DFT results

Crystal & Space group & Method & Result & measured \\
\hline
ordered Ge0.125Si0.875 & P-43m & DFT-HSE06 & elastic modulus E at the HSE06 level 164 GPa; rigidity modulus 67.5 GPa; HSE06 bulk modulus 95 GPa; polycrystalline Poisson's ratio 0.212 & - \\
YAg3P2S8 & C2/c & DFT-HSE06 & elastic modulus E at the HSE06 level 31 GPa; rigidity modulus 11 GPa; B 35 GPa; G_min 5.7 GPa; fraction of the volume contraction along the least compressible direction 21.3 % & - \\
ordered Hf0.875Ti0.125O2 & P1 & DFT-HSE06 & elastic modulus E at the HSE06 level 211 GPa; rigidity modulus 87 GPa; HSE06 bulk modulus 121 GPa; polycrystalline Poisson's ratio 0.210 & - \\
Gd3InO6 & R-3 & DFT-HSE06 & elastic modulus E at the HSE06 level 153 GPa; shear modulus (HSE06) 58 GPa; B 146.9 GPa & - \\
PbTi3O7 & P21/m & DFT-HSE06 & elastic modulus E at the HSE06 level 190 GPa; rigidity modulus 74 GPa; HSE06 bulk modulus 149 GPa; polycrystalline Poisson's ratio 0.287 & - \\
Ruddlesden-Popper SrLa2Al2O7 & - & DFT-HSE06 & elastic modulus E at the HSE06 level 250 GPa; shear modulus (HSE06) 99 GPa; B 177.2 GPa & shear modulus 100 GPa, bulk modulus 137 GPa \\
murdochite-type Mg6MnO8 & - & DFT-HSE06 & elastic modulus E at the HSE06 level 272 GPa; rigidity modulus 112.8 GPa; B 153 GPa; G_min 95.2 GPa; Pugh ratio (K/G) 1.36 & - \\
Gd3YO6 & Ia-3 & DFT-HSE06 & elastic modulus E at the HSE06 level 163 GPa; shear modulus (HSE06) 62 GPa; HSE06 bulk modulus 142 GPa; E/ρ 23.2 GPa cm³/g & - \\